* diffusion of the N vacancy along the Σ5 (310)[001] symmetric tilt grain boundary in rock-salt ZrN: r2SCAN meta-GGA (remark: not checked against measurements; the host has moments that may be an artifact) migration barrier (along [001]) 2.11 eV, migration barrier (along [1-30]) 2.42 eV, migration barrier in the easiest direction minus the bulk's -1.39 eV, migration barrier in the easiest direction minus the bulk's, plus the segregation energy -1.70 eV
* dried amorphous SiO2, with strained, exposed Si and 1.4 free OH per nm², reaction O-H* + SiH3(NiPr2) → O-SiH3* + HNiPr2 (first ligand exchange), slab area 1.45 nm² per cell: HSE06-D3(BJ)//r2SCAN+rVV10 with a CCSD(T) cluster correction (remark: not checked against measurements; a more strongly bound state lies off this path; may bind too strongly, as part of the slab is held; one patch of a glass that a learned potential made; the gas binds more strongly elsewhere, from where a barrier would be higher) adsorption energy before reaction (negative if bound) -0.92 eV
* Al on Si's site near the interface of SiO2 on Si(001) (model 3), site in the amorphous SiO$_2$ film, 1.6 Å off interface 2, CN = 4 (O): r2SCAN meta-GGA (remark: one site in one model; shallow levels aren't counted) stable charge across the gap of Si -1 e
* amorphous In$_2$O$_3$ (a-In$_2$O$_3$), O atom (bonded to 4 In; 3.07 Å from the defect) at interstitial H (charge -1; as a hydroxyl; nearest metals In at 2.3 Å, In at 2.6 Å, In at 2.7 Å, In at 2.9 Å and In at 3.0 Å): r2SCAN meta-GGA (remark: not checked against measurements; a learned potential made the glass; metals trap two of the electrons, and in HSE06 such forms are almost never as stable as charge +1; includes a lasting rearrangement of the glass; without the cell's charged background, about 0.2 eV higher per unit of positive charge; with the core hole its sign may differ) initial-state O 1s binding-energy shift (relative to its element's mean in the defect-free film) -0.08 eV, initial-state O 1s binding-energy shift (relative to the same atom without the defect) 0.07 eV